DFT results

- rock-salt MgO with 1 Sc for Mg and 1 N for O in 16 formula units, lowest arrangement found, stress-free, space group I4mm, pseudocubic axes a ≤ b ≤ c: LDA (remark: not checked against measurements; includes local shifts around the defects) avg. Mg polar shift ∥ a 0.000 angstrom, mean Mg polar displacement along the b axis 0.000 angstrom, average Mg polar off-centering along c 0.004 angstrom, P_ionic from formal oxidation states 2.2 μC cm⁻²